Within r²SCAN, Sc2Mg2Ru (space group I4/mmm) is found to have an average Bader volume per Sc atom of 12.9 Å³, an average Bader volume per Mg atom of 23.4 Å³ and an average Bader volume per Ru atom of 30.6 Å³. Within r²SCAN, LaOsGeSi (space group P21/m) is found to have an average Bader volume per La atom of 21.6 Å³, an average Bader volume per Os atom of 23.0 Å³, an average Bader volume per Ge atom of 23.3 Å³ and an average Bader volume per Si atom of 11.7 Å³. Within r²SCAN+rVV10, Sr6Sb3P (space group P21/c) is found to have an average Bader volume per Sr atom of 23.7 Å³, an average Bader volume per Sb atom of 65.7 Å³ and an average Bader volume per P atom of 46.8 Å³. Na2PdS8O26 (space group P21/c) was studied in r²SCAN, where its average Bader volume per Na atom equals 9.1 Å³, its average Bader volume per Pd atom equals 20.2 Å³, its average Bader volume per S atom equals 4.0 Å³ and its average Bader volume per O atom equals 16.7 Å³.